Computed values

Crystal & Space group & System & Theory & Result \\
\hline
barium aluminum niobate & Fm$\bar{3}$m, cubic & - & DFT (r2SCAN) & static dielectric constant 27.9 \\
ordered KCuSe$_{0.25}$S$_{0.75}$ & Imm2, orthorhombic & under biaxial strain of +2.4% in the (010) plane & PET-OMAD-S+D3(BJ) (machine-learned potential) & lowest optical phonon at the zone centre (negative if imaginary) 67.58 cm⁻¹ \\
ordered Cd$_{0.75}$Zn$_{0.25}$Te & P$\bar{4}$m2, tetragonal & - & DFT (r2SCAN) & volume 33.5 Å³ per atom \\
potassium dichloroargentate & C2/m, monoclinic & - & DFT-PBEsol & lattice constant a 8.262 Å; lattice constant b 4.729 Å; lattice constant c 7.935 Å; density 2.457 g/cm³; mean distance to the nearest neighbour 2.502 Å; mean distance from Ag to its 2 nearest neighbours 2.298 Å \\